DFT results

crystal	space group	case	theory	remark	result
Fm-3m NaCl(100) on P42/ncm AuBr(001)	-	-	r²SCAN+rVV10	-	interfacial work of separation 0.163 J m⁻²; d_min (film–substrate) 3.39 Å; dipole-induced potential shift at the interface 0.181 eV
Fd-3m MgAl2O4(110) on Pbam Bi2Al4O9(010), fit 2	-	-	r²SCAN+rVV10 with HSE06 band edges	-	band offset VBM(MgAl₂O₄) − VBM(Bi₂Al₄O₉) -0.888 eV; band offset CBM(MgAl₂O₄) − CBM(Bi₂Al₄O₉) 2.52 eV
Fm-3m CaS(100) on Pa-3 SrN2O6(100)	-	-	r²SCAN+rVV10 with HSE06 band edges	-	band offset VBM(CaS) − VBM(SrN₂O₆) 4.40 eV; band offset CBM(CaS) − CBM(SrN₂O₆) 2.02 eV
Hf(0001) on LiYF4(101) (scheelite structure)	-	-	r²SCAN+rVV10	-	separation between the metal and substrate slabs 1.66 Å
Ga (111) grown on rhombohedral GeTe (112̄0)	-	-	r²SCAN+rVV10	-	d_min (film–substrate) 2.68 Å; dipole-induced potential shift at the interface -0.195 eV
P63/mmc Ti2AlN(10-10) on P63mc ZnO(10-10)	-	-	r²SCAN+rVV10 with HSE06 band edges	this method failed a lab check: a barrier's change between two metals on one substrate	barrier height ΦBn -0.119 eV; barrier height ΦBp 2.64 eV
NdPt₂ (110)/GaP (110) interface	-	-	r²SCAN+rVV10 with HSE06 band edges	this method failed a lab check: a barrier's change between two metals on one substrate; 4f levels left out	barrier height ΦBn 1.31 eV; barrier height ΦBp 0.904 eV
tetragonal Ge₉LiRb₃	P4	-	DFT (r2SCAN)	-	heat of formation -0.13 eV per atom
PbSe (100) grown on Ba₂HfS₄ (001)	-	-	r²SCAN+rVV10	-	interfacial work of separation 0.470 J m⁻²; d_min (film–substrate) 3.06 Å; dipole-induced potential shift at the interface 0.922 eV
Co₂FeAl (100) grown on SrTiO₃ (100), lattice match 2	-	-	r²SCAN+rVV10	this method failed a lab check: work of separation	interfacial work of separation 2.87 J m⁻²
β-Al₀.₂₅Ga₁.₇₅O₃/β-Al₁.₂₅Ga₀.₇₅O₃ heterojunction, coherently strained to (001)-oriented β-Al₀.₂₅Ga₁.₇₅O₃	-	-	a dielectric-dependent hybrid with spin–orbit coupling	-	band offset CBM(β-Al₁.₂₅Ga₀.₇₅O₃) − CBM(β-Al₀.₂₅Ga₁.₇₅O₃) 0.935 eV; theoretical band gap Eg of β-Al₀.₂₅Ga₁.₇₅O₃ 5.30 eV; theoretical band gap Eg of β-Al₁.₂₅Ga₀.₇₅O₃ 6.41 eV
MnTe (0001)/hexagonal MoS₂ (0001)	-	-	r²SCAN+rVV10 with HSE06 band edges	-	band offset VBM(MnTe) − VBM(MoS₂) 0.0780 eV; band offset CBM(MnTe) − CBM(MoS₂) -0.303 eV
Fm-3m Ir(111) on P42/mnm TiO2(101)	-	-	r²SCAN+rVV10 with HSE06 band edges	this method failed a lab check: a barrier's change between two metals on one substrate	barrier height ΦBn 1.04 eV; barrier height ΦBp 2.34 eV
Zr (0001)/AlGaN₂ (100) [wurtzite (11-20)] interface, lattice match 4	-	-	r²SCAN+rVV10 with HSE06 band edges	this method failed a lab check: a barrier's change between two metals on one substrate	barrier height ΦBn 1.64 eV; barrier height ΦBp 2.75 eV
Ti3Si	P42/n	-	DFT (r2SCAN)	-	volume per atom 16.4 A^3/atom
amorphous HfO₂ covered by Sc₃Ir	-	-	DFT (r2SCAN)	a learned potential made the glass	work function of the metal surface exposed by separating the interface 3.10 eV; W_sep (unrelaxed) 3.72 J m⁻²
I4/mmm Sr2TiO4(001) on I4/mmm BaO2(001)	-	-	r²SCAN+rVV10 with HSE06 band edges	-	band offset VBM(Sr₂TiO₄) − VBM(BaO₂) -0.00551 eV; band offset CBM(Sr₂TiO₄) − CBM(BaO₂) -0.328 eV
P4/mmm CoPt(001) on Pmc21 AlGaN2(100) [wurtzite (11-20)]	-	-	r²SCAN+rVV10	this method failed a lab check: work of separation	interfacial work of separation 2.58 J m⁻²
P-6m2 NbN(10-12) on I-4 Ni3P(110)	-	-	r²SCAN+rVV10	-	interfacial work of separation 3.72 J m⁻²; d_min (film–substrate) 2.14 Å; Φ(NbN) − Φ(Ni₃P) -0.848 eV
Pd₂B (010) grown on BeO (112̄0)	-	-	r²SCAN+rVV10	this method failed a lab check: work of separation	interfacial work of separation 0.721 J m⁻²
CaF₂ (111) grown on SiS₂ (100), lattice match 4	-	-	r²SCAN+rVV10	-	interfacial work of separation 0.108 J m⁻²; d_min (film–substrate) 3.00 Å; dipole-induced potential shift at the interface -0.0240 eV
Bi₃Se₄ (0001)/BiOF (001) interface	-	-	r²SCAN+rVV10 with HSE06 band edges	this method failed a lab check: a barrier's change between two metals on one substrate	barrier height ΦBn 1.75 eV; barrier height ΦBp 2.46 eV
TiW (100) [bcc (100)] grown on WSi₂ (001)	-	-	r²SCAN+rVV10	-	interfacial work of separation 5.36 J m⁻²; d_min (film–substrate) 2.63 Å; Φ(TiW) − Φ(WSi₂) -0.861 eV
MgF₂ (100) grown on CaS (100)	-	-	r²SCAN+rVV10	-	interfacial work of separation 0.373 J m⁻²; d_min (film–substrate) 2.28 Å; dipole-induced potential shift at the interface 0.567 eV
amorphous ZrO₂ covered by MnRu	-	-	r²SCAN with HSE06 band edges	a learned potential made the glass; doubtful	barrier height ΦBp 3.50 eV
rhombohedral In₃Pt₁₀Sn₃	R3m	-	DFT (r2SCAN)	-	incompressibility 149 GPa
Fm-3m Al(100) on P-43n Ag3PO4(100), fit 4	-	-	r²SCAN+rVV10 with HSE06 band edges	this method failed a lab check: a barrier's change between two metals on one substrate	barrier height ΦBn 0.139 eV; barrier height ΦBp 1.63 eV
MgF₂ (110) grown on KCl (110), lattice match 4	-	-	r²SCAN+rVV10	-	interfacial work of separation 0.664 J m⁻²; d_min (film–substrate) 2.37 Å; dipole-induced potential shift at the interface 2.59 eV
RuO₂ (100) grown on trigonal SiO₂ (101̄0)	-	-	r²SCAN+rVV10	-	d_min (film–substrate) 1.60 Å
Fm-3m SrF2(111) on P-3m1 SrMg2N2(0001)	-	-	r²SCAN+rVV10 with HSE06 band edges	-	band offset VBM(SrF₂) − VBM(SrMg₂N₂) -6.40 eV; band offset CBM(SrF₂) − CBM(SrMg₂N₂) -0.276 eV
Tl2Ge2O7	Fd-3m	(110) surface	DFT (r2SCAN)	-	γ_surf 1.05 J m⁻²
Fe (111) grown on Sr₂NI (0001)	-	-	r²SCAN+rVV10	this method failed a lab check: work of separation	interfacial work of separation 0.578 J m⁻²